Computed values

C6H8CuIN2 (space group P21/c, No. 14)
functional: r2SCAN+rVV10
number of 2p electrons per nitrogen atom in filled states: 3.5
VBM-referenced center of mass of the occupied N 2p partial DOS: -6.31 eV
number of 1s electrons per hydrogen atom in filled states: 0.6
VBM-referenced center of mass of the occupied H 1s partial DOS: -7.18 eV
number of 3d electrons per copper atom in filled states: 9.8
VBM-referenced center of mass of the occupied Cu 3d partial DOS: -1.01 eV

MnBaAsO6 (space group P312, No. 149)
functional: r2SCAN+U
number of 5p electrons per barium atom in filled states: 5.9
mean energy of the filled barium 5p states measured from the Fermi level: -10.16 eV
number of 3d electrons per manganese atom in filled states: 4.8
mean energy of the filled manganese 3d states measured from the Fermi level: -3.71 eV
number of 4s electrons per arsenic atom in filled states: 0.6
mean energy of the filled arsenic 4s states measured from the Fermi level: -8.70 eV

Co2Ca4SrN4 (space group P4/ncc, No. 130)
functional: r²SCAN
number of 3d electrons per cobalt atom in filled states: 7.6
VBM-referenced center of mass of the occupied Co 3d partial DOS: -1.75 eV
number of 2p electrons per nitrogen atom in filled states: 4.7
VBM-referenced center of mass of the occupied N 2p partial DOS: -2.37 eV

Ac3PdO6 (space group P-1)
functional: r²SCAN
number of 4d electrons per palladium atom in filled states: 8.2
VBM-referenced center of mass of the occupied Pd 4d partial DOS: -2.76 eV
number of 6d electrons per actinium atom in filled states: 1.1
VBM-referenced center of mass of the occupied Ac 6d partial DOS: -2.36 eV
number of 5f electrons per actinium atom in filled states: 0.4
VBM-referenced center of mass of the occupied Ac 5f partial DOS: -1.76 eV

TiZn2O4 (space group C2, No. 5)
functional: r²SCAN
number of 3d electrons per zinc atom in filled states: 9.9
VBM-referenced center of mass of the occupied Zn 3d partial DOS: -4.48 eV
number of 3d electrons per titanium atom in filled states: 1.9
VBM-referenced center of mass of the occupied Ti 3d partial DOS: -3.65 eV
number of 2p electrons per oxygen atom in filled states: 5.1
VBM-referenced center of mass of the occupied O 2p partial DOS: -2.90 eV

Y2AuAl3 (space group Cm)
functional: r²SCAN
number of 4d electrons per yttrium atom in filled states: 2.1
mean energy of the filled yttrium 4d states measured from the Fermi level: -2.16 eV
number of 5d electrons per gold atom in filled states: 9.5
mean energy of the filled gold 5d states measured from the Fermi level: -5.37 eV
number of 3p electrons per aluminum atom in filled states: 2.4
mean energy of the filled aluminum 3p states measured from the Fermi level: -2.73 eV

Mg(BC4N4)2·6H2O (space group P-1, No. 2)
functional: r2SCAN+rVV10
number of 2p electrons per boron atom in filled states: 2.3
VBM-referenced center of mass of the occupied B 2p partial DOS: -5.36 eV
number of 2p electrons per carbon atom in filled states: 2.5
VBM-referenced center of mass of the occupied C 2p partial DOS: -2.69 eV
number of 2p electrons per oxygen atom in filled states: 5.1
VBM-referenced center of mass of the occupied O 2p partial DOS: -2.74 eV

ZrTa2Sn (space group Cmcm)
functional: r²SCAN
number of 5p electrons per tin atom in filled states: 3.1
mean energy of the filled tin 5p states measured from the Fermi level: -2.94 eV

Ba2PdCuSb2 (space group P-6m2)
functional: r2SCAN+rVV10
number of 5p electrons per barium atom in filled states: 6.0
mean energy of the filled barium 5p states measured from the Fermi level: -13.37 eV
number of 4d electrons per palladium atom in filled states: 9.5
mean energy of the filled palladium 4d states measured from the Fermi level: -2.55 eV
number of 3d electrons per copper atom in filled states: 9.8
mean energy of the filled copper 3d states measured from the Fermi level: -2.58 eV

Tl2U3NpO12 (space group R-3m)
functional: r2SCAN+U
number of 6s electrons per thallium atom in filled states: 1.9
VBM-referenced center of mass of the occupied Tl 6s partial DOS: -3.82 eV
number of 6p electrons per thallium atom in filled states: 0.4
VBM-referenced center of mass of the occupied Tl 6p partial DOS: -3.02 eV
number of 6d electrons per uranium atom in filled states: 1.7
VBM-referenced center of mass of the occupied U 6d partial DOS: -4.03 eV

Nb8C3N2 (space group C2/m, No. 12)
functional: r²SCAN
number of 4d electrons per niobium atom in filled states: 3.9
mean energy of the filled niobium 4d states measured from the Fermi level: -3.09 eV
number of 2p electrons per carbon atom in filled states: 3.2
mean energy of the filled carbon 2p states measured from the Fermi level: -4.45 eV
number of 2p electrons per nitrogen atom in filled states: 4.0
mean energy of the filled nitrogen 2p states measured from the Fermi level: -5.88 eV

ordered Pd7Ga0.5Al0.5 (space group P4/mmm, No. 123)
functional: r²SCAN
number of 3p electrons per aluminum atom in filled states: 1.9
mean energy of the filled aluminum 3p states measured from the Fermi level: -3.98 eV

PdCu2SiS4 (space group I-42m, No. 121)
functional: r²SCAN
number of 3d electrons per copper atom in filled states: 9.7
mean energy of the filled copper 3d states measured from the Fermi level: -2.27 eV
number of 4d electrons per palladium atom in filled states: 9.1
mean energy of the filled palladium 4d states measured from the Fermi level: -2.45 eV
number of 3p electrons per silicon atom in filled states: 2.2
number of 3p electrons per sulfur atom in filled states: 4.7

Zr6BBi2 (space group P-62m, No. 189)
functional: r²SCAN
number of 6p electrons per bismuth atom in filled states: 3.6
mean energy of the filled bismuth 6p states measured from the Fermi level: -3.61 eV

Bi5Sc6Sb (space group C2/m, No. 12)
functional: r2SCAN+rVV10
number of 3d electrons per scandium atom in filled states: 1.8
mean energy of the filled scandium 3d states measured from the Fermi level: -2.15 eV
number of 6s electrons per bismuth atom in filled states: 1.7
mean energy of the filled bismuth 6s states measured from the Fermi level: -11.05 eV
number of 6p electrons per bismuth atom in filled states: 4.0
mean energy of the filled bismuth 6p states measured from the Fermi level: -2.53 eV

UTeBr3 (space group P2/c, No. 13)
functional: r2SCAN+rVV10
number of 6d electrons per uranium atom in filled states: 2.3
number of 5f electrons per uranium atom in filled states: 2.9
VBM-referenced center of mass of the occupied U 5f partial DOS: -0.87 eV
number of 5s electrons per tellurium atom in filled states: 1.8
VBM-referenced center of mass of the occupied Te 5s partial DOS: -10.35 eV
number of 5p electrons per tellurium atom in filled states: 4.0